| compound | system | functional | remark | solution energy (taking up wurtzite BeO and giving off monoclinic HfO2) [eV per Be] |
|---|---|---|---|---|
| free-standing HfO₂ slab (parent phase: monoclinic P21/c, orientation: (-111), cation layers: 6) | 1 Hf of the outermost cation layer replaced by Be, with 1 O vacancy, per 44 Å² cell, no adsorbates | one-shot HSE06 on r2SCAN+rVV10 orbitals and geometries | not checked against measurements | 1.027 |